Computed values

When a neutral As-on-In antisite defect (site 4 of 6) in In6P3AsSb2 (Pm) (simulation box of 24 atoms) is calculated with r²SCAN, the mean outward shift of the defect site's first shell of neighbours is -0.023 Å and the largest shift of a host atom is 0.163 Å. We ran HSE12s on a neutral B interstitial in Sc4BBrCl4 (C2/m) (simulation box of 30 atoms) and found that its density of states within about 0.4 eV of the Fermi level is 0.228 states/eV per atom. When the neutral H interstitial in MoIr2Co (I4/mmm) (supercell size: 32 atoms, reference: pure elements) is calculated with PBEsol, the formation energy is 0.13 eV. When a (001)-oriented surface of TeSe (P2_12_12_1) (16.8 Å thick film) is calculated with HSE06, the theoretical band gap is 0.98 eV. Experimentally, bulk Se0.5Te0.5 (alloy, P3121) has an optical gap of 0.75 eV (approximate, nominal composition, optical absorption). When a (100)-oriented surface of SrTcO3 (C2/m) (12.2 Å thick film) is calculated with HSE06, the electron affinity is 2.49 eV. We ran r²SCAN on Cu2GeSTe2 (Cm) and found that its lattice constant a is 6.963 Å, its lattice constant b is 12.25 Å and its lattice constant c is 4.182 Å. We ran HSE03 on the (110) surface of SrMgLaIn (F-43m) (11.2 Å film) (remark: doubtful: it includes the strain energy of another functional's geometry) and found that its surface energy is 0.67 J/m2. We ran LDA on a (10-10)-oriented surface of delta-Pd2Al3 (18.2 Å thick film) (remark: doubtful: it includes the strain energy of another functional's geometry) and found that its surface energy is 2.07 J/m2. When a (101)-oriented surface of Co2CuAl3 (P4/mmm) (8.1 Å thick film) is calculated with HSE12s (remark: doubtful: the cells may be in different spin or electronic states, so their differences needn't come from the stated change), the magnetic moment is 0.50 μB/atom. When strontium hafnate (SrHfO3) (Cmcm) is calculated with HSE06, the formation energy is -3.36 eV/atom. Experiment gives SrHfO3 (monoclinic) a formation enthalpy of -1783.6 kJ/mol, or -3.6972 eV/atom (298 K). We ran HISS on the (11-20) surface of InGaO2 (R-3m) (6.0 Å film) and found that its theoretical band gap is 0.22 eV. We ran PBEsol on Si incorporated on the N sublattice (site 3 of 4) in Sr2NbN3 (C2/c) (site fraction 1/12) (remark: doubtful) and found that its theoretical widest gap near the Fermi level is 0.769 eV.